First-principles data

When As₂Mg₄O₉ (space group P3̄c1, trigonal) (under biaxial strain of -3.6% in the (0001) plane) is calculated with PBE+D4 (remark: doubtful: it includes the strain energy of another functional's geometry), the E_strained − E_unstrained is 20.74 meV per atom. When 4H-CSi (uniaxial strain ∥ [11̄00]: +0.8%) is calculated with GFN1-xTB (tight binding), the E_strained − E_unstrained is 0.788 meV per atom and the uniaxial normal stress (compression negative) is 2.795 GPa. When In3AlN4 (space group Pm) (-2% uniaxial strain along [100]) is calculated with PET-OMAD-S (machine-learned potential), the E_strained − E_unstrained is 3.736 meV per atom and the uniaxial normal stress (compression negative) is -4.131 GPa. When AlFPbS₂ (space group P4/mmm, tetragonal) (sheared by +6.75% between the [001] and [100] axes) is calculated with LDA, the E_strained − E_unstrained is 13.24 meV per atom and the shear stress τ is 3.768 GPa. We ran SevenNet-l3i5 (machine-learned potential) on Rb3CsCl3I (space group Pm-3m) (+1% uniaxial strain along [110]) and found that its E_strained − E_unstrained is 0.051 meV per atom and its uniaxial normal stress (compression negative) is 0.040 GPa. We ran LDA on W2GeSi3 (space group I41md) (-1% uniaxial strain along [001]) and found that its E_strained − E_unstrained is 2.101 meV per atom and its uniaxial normal stress (compression negative) is -5.082 GPa. We ran SevenNet-l3i5 (machine-learned potential) on CrFe₂ (space group Fmmm, orthorhombic) ((001)-plane biaxial strain: +1%, cell clamped out of plane) (remark: doubtful: it relaxed to a cell whose proportions differ from the given one's by over 8%) and found that its E_strained − E_unstrained is 4.014 meV per atom and its mean in-plane stress (negative in compression) is 5.877 GPa. We ran SevenNet-0 (machine-learned potential) on La2RuAlO6 (space group I4/m) (+0.5% biaxial strain in the (001) plane) and found that its E_strained − E_unstrained is 0.429 meV per atom and its mean in-plane stress (negative in compression) is 1.061 GPa. When LiCrS2 (space group C2/m) (+1.6% biaxial strain in the (001) plane) is calculated with MACE-MPA-0 (machine-learned potential), the E_strained − E_unstrained is 4.686 meV per atom and the mean in-plane stress (negative in compression) is 2.920 GPa. When MgO₄Zn₃ (space group Pm, monoclinic) (sheared by +3% between the [100] and [001] axes) is calculated with rigid-ion Morse (force field), the E_strained − E_unstrained is 1.381 meV per atom and the shear stress τ is 1.261 GPa. We ran GGA-PBEsol on a nanosheet of BrRe₃Se₂Te₂ (+0.5% in-plane biaxial strain) and found that its E_strained − E_unstrained is 0.418 meV per atom and its mean in-plane 2D stress (positive = tensile) is 0.448 N/m. We ran Tersoff (force field) on GeSi₁₅ (space group P3m1, trigonal) (sheared by +3.6% between the [0001] and [112̄0] axes) and found that its E_strained − E_unstrained is 3.748 meV per atom and its shear stress τ is 1.649 GPa. When α-O₂Pt (space group P6₃mc, hexagonal) (uniaxial strain ∥ [11̄00]: -2%) is calculated with PBE+D3(BJ), the E_strained − E_unstrained is 4.767 meV per atom and the uniaxial normal stress (compression negative) is -6.069 GPa. When Al2SeS (space group P-6m2) (+0.8% biaxial strain in the (0001) plane) is calculated with r2SCAN+D4, the E_strained − E_unstrained is 1.207 meV per atom and the mean in-plane stress (negative in compression) is 1.042 GPa. When BiSbTe₃ (space group R3m, rhombohedral) (uniaxially strained by +2.25% along [11̄00], zero transverse strain) is calculated with PET-OMat-S+D3(BJ) (machine-learned potential), the E_strained − E_unstrained is 3.270 meV per atom and the uniaxial normal stress (compression negative) is 1.376 GPa. We ran GGA-PBEsol on KLaO₆Ti₂ (space group Amm2, orthorhombic) (uniaxial strain ∥ [100]: -2%) and found that its E_strained − E_unstrained is 4.129 meV per atom and its uniaxial normal stress (compression negative) is -5.427 GPa.